Simulation summary

* Mg2HgCdSe4 (space group I-4), bands: hse06, direction: fastest, kelvin: 300, field: 100, length: 50: ensemble Monte Carlo (on r2SCAN's valleys corrected by HSE06) maximum drift velocity of electrons 1.59 10⁷ cm/s, field at which electrons reach 90% of their maximum velocity 38 kV/cm, field at the electrons' peak velocity 49 kV/cm, fall of the electrons' velocity between the field of its maximum and twice that field 29 %, drift velocity of electrons at 100 kV/cm 1.11 10⁷ cm/s, mean energy of electrons at 100 kV/cm 0.802 eV
* NaBiSe2 (space group R-3m): ensemble Monte Carlo (on r2SCAN's valleys corrected by HSE06) maximum drift velocity of electrons 1.29 10⁷ cm/s, field at which electrons reach 90% of their maximum velocity 49 kV/cm, electron mobility along the field by Monte Carlo 300 cm²/(V s), mean energy of electrons at 100 kV/cm 0.511 eV, mean velocity of electrons over their first 50 nm at 100 kV/cm 1.73 10⁷ cm/s, drift velocity of electrons at 100 kV/cm 1.17 10⁷ cm/s
* AgZn2AlSe4 (space group I-4), bands: hse06, direction: fastest, kelvin: 300, field: 100, length: 50: ensemble Monte Carlo (on r2SCAN's valleys corrected by HSE06) maximum drift velocity of electrons 1.86 10⁷ cm/s, field at which electrons reach 90% of their maximum velocity 27 kV/cm, field at the electrons' peak velocity 35 kV/cm, fall of the electrons' velocity between the field of its maximum and twice that field 29 %, drift velocity of electrons at 100 kV/cm 1.08 10⁷ cm/s, mean energy of electrons at 100 kV/cm 0.978 eV
* AuGaTe2 (space group Ibam), bands: hse06, direction: fastest, kelvin: 300, field: 100, length: 50, deformation: 0.74: ensemble Monte Carlo (on r2SCAN's valleys corrected by HSE06, with an input set by hand) (remark: with an input chosen by hand) maximum drift velocity of electrons 0.98 10⁷ cm/s, field at which electrons reach 90% of their maximum velocity 8.2 kV/cm, field at the electrons' peak velocity 12 kV/cm, fall of the electrons' velocity between the field of its maximum and twice that field 23 %, mean velocity of electrons over their first 50 nm at 100 kV/cm 2.65 10⁷ cm/s, electron mobility along the field by Monte Carlo 1500 cm²/(V s)
* β-ZnMoO4, bands: hse06, direction: fastest, kelvin: 300, field: 300, length: 50, mass: 1.0: ensemble Monte Carlo (on r2SCAN's valleys corrected by HSE06, with an input set by hand) (remark: with an input chosen by hand) maximum drift velocity of electrons 0.61 10⁷ cm/s, field at which electrons reach 90% of their maximum velocity 1100 kV/cm, fall of the electrons' velocity between the field of its maximum and twice that field 6 %, drift velocity of electrons at 300 kV/cm 0.32 10⁷ cm/s, mean energy of electrons at 300 kV/cm 0.059 eV, mean velocity of electrons over their first 50 nm at 300 kV/cm 0.32 10⁷ cm/s
* AlSiTe (space group R-3m): ensemble Monte Carlo (on r2SCAN's valleys corrected by HSE06) (remark: still rising where the simulation ends) maximum drift velocity of electrons 0.54 10⁷ cm/s
* Ca2ZrO4 (space group Pbam), bands: hse06, direction: fastest, kelvin: 300, field: 300, length: 50, mass: 1.0: ensemble Monte Carlo (on r2SCAN's valleys corrected by HSE06, with an input set by hand) (remark: with an input chosen by hand) maximum drift velocity of electrons 0.91 10⁷ cm/s, field at which electrons reach 90% of their maximum velocity 2200 kV/cm, fall of the electrons' velocity between the field of its maximum and twice that field 6 %, drift velocity of electrons at 300 kV/cm 0.34 10⁷ cm/s, mean energy of electrons at 300 kV/cm 0.046 eV, mean velocity of electrons over their first 50 nm at 300 kV/cm 0.334 10⁷ cm/s
* Zn2SiS4 (space group I-42m), bands: hse06, direction: fastest, kelvin: 300, field: 100, length: 50, mass: 0.375: ensemble Monte Carlo (on r2SCAN's valleys corrected by HSE06, with an input set by hand) (remark: with an input chosen by hand) maximum drift velocity of electrons 1.13 10⁷ cm/s, field at which electrons reach 90% of their maximum velocity 140 kV/cm, field at the electrons' peak velocity 200 kV/cm, fall of the electrons' velocity between the field of its maximum and twice that field 24 %, drift velocity of electrons at 100 kV/cm 0.81 10⁷ cm/s, mean energy of electrons at 100 kV/cm 0.068 eV